hafnium telluride HfTe in P4/nmm by r²SCAN+rVV10 -> B0 54 GPa
barium gallium nitride Ba2GaN2 in I4/mmm by optB86b-vdW -> formation enthalpy -0.62 eV/atom
RbBa3O2 in Pmmn by r2SCAN meta-GGA -> minimum plasma energy over polarizations 1.72 eV, intermediate-to-maximum principal plasma frequency ratio 0.62, α_sol (flat surface) 57 %, visible light transmittance of a film 10 nm thick 88 %, Q_LSP (−ε′/ε″) at 633 nm 0.53, reflectivity R(λ = 633 nm) 37 %
In2 Se2 Te3 in Cm by MPB, on r²SCAN+rVV10 with the gap of HSE06 -> minimum waveguide pitch (two guides, λ = 1550 nm) 961 nm
CoRhSi4 in I41/amd, spin-orbit: if heavy by r2SCAN meta-GGA -> r2SCAN logarithmically averaged phonon energy ħω_log, with the spin-orbit coupling correction if any 17.6 meV, r2SCAN London penetration depth λL in the clean limit, including any SOC correction 49 nm, coherence length ξ of the defect-free superconductor from r2SCAN, with any correction for spin-orbit interaction 225 nm, relative width of the superconducting gap distribution on the Fermi surface in r2SCAN, with any spin-orbit coupling correction 47 %, r2SCAN λ⟨ω²⟩ with spin-orbit correction where applied 412 meV²
orthorhombic perovskite strontium plumbate, carriers: electrons, per-atom: 0.05 by r2SCAN meta-GGA -> Tc at 0.05 e/atom electron doping (r2SCAN) 1.6 K, anisotropic Tc at a doping of 0.05 electrons per atom (r2SCAN) 1.6 K, EPC constant λ at an n-type doping level of 0.05 electrons/atom (r2SCAN) 0.42, α²F-weighted log-average phonon energy from r2SCAN with 0.05 excess electrons per atom 33.4 meV
Mn-Fe-Ni compound MnFeNi6 in P-6m2 by r2SCAN meta-GGA -> magnetic moment per atom 1.36 μB per atom
Al1 As1 Be1 Po1 in Pmm2, temperature: 300 by Boltzmann equation in PET-MAD, on a structure that the potential relaxed and DFT didn't -> average κL at room temperature (MLIP, BTE) 42.01 W/(m K), lattice thermal conductivity (LTC) along the highest-LTC direction, MLFF-based BTE, 300 K 52.27 W/(m K), Boltzmann-transport lattice thermal conductivity κl along the poorest-conducting direction at room temperature from a machine-learned force field 32.54 W/(m K), anisotropy factor κ_lat(max)/κ_lat(min) at room temperature from the BTE with MLIP force constants 1.61, directionally averaged lattice thermal conductivity κL of the isotopically pure crystal at room temperature from the phonon BTE with an ML potential 42.01 W/(m K), phonon ⟨Γ/ω⟩ at room temperature (MLIP, BTE) 0.40 %
Pb1 Sb2 Te4 in R-3m, temperature: 600, bands: hse06, carriers: holes, doping: 19 by strained cells' levels (r²SCAN, without spin-orbit coupling) -> hole deformation potential 5.5 eV
B6 Cr1 Li2 Mg1 P12 Re2 in Cm by HSE06 hybrid DFT -> formation enthalpy -0.45 eV/atom
Br1 Nd1 S1 in P21/c by r2SCAN meta-GGA -> formation enthalpy -2.32 eV/atom
barium strontium niobium oxide Ba2Sr2Nb2O9 in P321, temperature: 600 by Boltzmann equation in PET-MAD, on a structure that the potential relaxed and DFT didn't -> phonon ⟨Γ/ω⟩ at 600 K (MLIP, BTE) 8.87 %
LaCoSb2 in P4/nmm by DFT-LDA (remark: the magnetic order is undecided) -> magnetic moment per atom 0.00 μB per atom
Pt2InSbSe2 in P21 by r2SCAN meta-GGA -> V/N 21.1 Å^3/atom
antifluorite Mg2Ge in Fm-3m, temperature: 600, bands: hse06, carriers: electrons, doping: 19 by AMSET without the carriers' screening of phonons (r²SCAN's bands fitted to HSE06's, with spin-orbit coupling) -> ratio of POP to total scattering rate for electrons in the pristine crystal at T = 600 K 84 %, inverse electron lifetime due to polar phonons in the impurity-free crystal at 600 K 53.9 per ps, n-type Seebeck coefficient S (10¹⁹ cm⁻³, 600 K, AMSET) -302 μV/K
NiGeO3 in Pnma, temperature: 300 by Boltzmann equation in PET-OMat, on a structure that the potential relaxed and DFT didn't -> average κL at room temperature (MLIP, BTE) 15.96 W/(m K), lattice thermal conductivity (LTC) along the highest-LTC direction, MLFF-based BTE, 300 K 25.68 W/(m K), Boltzmann-transport lattice thermal conductivity κl along the poorest-conducting direction at room temperature from a machine-learned force field 8.08 W/(m K), anisotropy factor κ_lat(max)/κ_lat(min) at room temperature from the BTE with MLIP force constants 3.18, directionally averaged lattice thermal conductivity κL of the isotopically pure crystal at room temperature from the phonon BTE with an ML potential 16.40 W/(m K), phonon ⟨Γ/ω⟩ at room temperature (MLIP, BTE) 1.29 %